We ran rev-vdW-DF2 on a sheet of ScFeCl6 [R3] (2 layers) and found that its EA is 6.90 eV.
When an ultrathin sheet of orthorhombic BiI2S2Sb [Pmn21] (1 ML) is calculated with PBE+D3(BJ), the EA is 3.92 eV.
When the (100) facet of orthorhombic ordered Ge0.25Si0.75 [Pmn21] (7.8-Å-thick slab passivated with hydrogen) is calculated with DFT-PBEsol, the EA is 3.53 eV.
We ran DFT-PBEsol on the (100) facet of tetragonal ordered CsIn0.5Al0.5Br2Cl [I4/mmm] (7.9 Å thick film) (remark: doubtful: the cells may differ in a second way, such as a distortion that only some of them made, so their differences needn't come from the stated change) and found that its EA is 2.48 eV.
We ran HSE06@PBE on an ultrathin sheet of monoclinic PtS2Se2Sn [Pm] (layer count 2) (remark: doubtful) and found that its EA is 4.28 eV.
When the (11-20) facet of CuPt-ordered In0.5Al0.5P (8.0 Å thick film) is calculated with rSCAN, the EA is 4.12 eV.
When the (11-20) facet of trigonal ordered In0.5Ga0.5N [P3m1] (5.1 Å thick film) is calculated with DFT-PBE, the EA is 4.71 eV.
In the lab, ZnTe (cubic, F-43m) shows an electron affinity of 3.53 eV (298 K). We ran DFT-PBE on the (11-20) facet of wurtzite zinc telluride (8.6 Å thick film) and found that its EA is 3.16 eV.
We ran DFT (LDA) on the (11-20) surface of NaNbO3 [R3c] (5.4 Å film) and found that its EA is 2.56 eV.
We ran PBE+D3(BJ) on an ultrathin sheet of monoclinic ordered Mg0.5Zn0.5Br2 [P2/m] (layer count 2) and found that its EA is 3.65 eV.
We ran DFT-PBEsol on the (010) facet of α-plumbous fluoride (3.9 Å thick film) and found that its EA is 2.36 eV.
We ran DFT (LDA) on a (11-20) film of CdHgS2 (about 8 Å thick ({110} on the underlying cubic axes), with Te for the outermost S) and found that its EA is 4.37 eV.